DFT results

* In-Ga-Zn oxide (amorphous, 1:1:4 metal atomic ratio), Zn atom (bonded to 4 O; to 5 O without the defect; 2.58 Å from the defect) at an O vacancy (charge 0; the missing O was bonded to 1 Ga and 3 Zn; nearest metals Zn at 1.5 Å, Ga at 1.6 Å, Zn at 2.2 Å, Zn at 2.6 Å and Zn at 2.8 Å): LAK on r2SCAN geometries (remark: such values missed their lab check; a learned potential made the glass; includes a lasting rearrangement of the glass) ⁶⁷Zn NMR quadrupolar coupling parameter C_Q 31.2 MHz